Within LAK on r2SCAN geometries, a Ga atom (bonded to 4 O at 1.81 to 1.85 Å) in a-InGaZnO₄ obtained at a quenching rate of 3 K ps⁻¹ (melt-quench model no. 8, without defects) (remark: such values missed their lab check; a learned potential made the glass; the sign means little, as η is near 1) is found to have a ⁷¹Ga quadrupolar coupling constant C_Q of 8.6 MHz. Within r²SCAN, a Ga atom (bonded to 5 O; 2.76 Å from the defect) at interstitial H (charge -1; as a hydroxyl; nearest metals Ga at 2.5 Å, In at 2.5 Å, Ga at 2.5 Å, Ga at 2.8 Å and In at 2.9 Å) in amorphous In-Ga-O with In:Ga = 1:5 (remark: such values missed their lab check; a learned potential made the glass; metals trap two of the electrons, and in HSE06 such forms are almost never as stable as charge +1) is found to have a ⁷¹Ga quadrupolar coupling constant C_Q of 21.9 MHz and an EFG tensor asymmetry of 0.76.